Calculated properties

amorphous ternary oxide containing gallium and zinc in a mole ratio of 1 to 5, Zn atom (bonded to 4 O at 1.95 to 2.08 Å) (the higher in coupling of 2 such), defect-free, quenched sample 5 by HSE06 on r²SCAN geometries (remark: such values missed their lab check; a learned potential made the glass) -> ⁶⁷Zn C_Q 20.0 MHz
amorphous ternary oxide containing gallium and zinc in a mole ratio of 1 to 1, Zn atom (bonded to 4 O; 2.44 Å from the defect) at interstitial H (charge +1; as a hydroxyl; nearest metals Ga at 2.3 Å, Zn at 2.4 Å, Zn at 2.5 Å, Ga at 2.7 Å and Ga at 2.8 Å) by DFT (r2SCAN) (remark: such values missed their lab check; a learned potential made the glass) -> ⁶⁷Zn C_Q 23.8 MHz, electric-field-gradient (EFG) asymmetry η 0.82